First-principles data

| Compound | Case | Functional | Remark | Length of the reacting Mo–O bond in the transition-state structure [Å] | Length of the reacting Cl–Al bond in the transition-state structure [Å] | Length of the reacting Mo–Cl bond in the transition-state structure [Å] | Length of the reacting O–Al bond in the transition-state structure [Å] |
|---|---|---|---|---|---|---|---|
| non-crystalline Al2O3 with 7.2 surface OH groups per square nanometer | reaction MoCl5 → MoCl4* + Cl* at a full inhibitor layer of octylphosphonic acid (bound by OctPO3H2 → OctPO3H2*; 4.5 per nm²), less one molecule per cell,, 1.11 nm² surface unit cell | r2SCAN+rVV10 | an unconfirmed saddle; one patch of a glass that a learned potential made; the reference layer relaxed to a lower form; the slab has a lower form | 2.01 | 2.56 | 2.51 | 2.31 |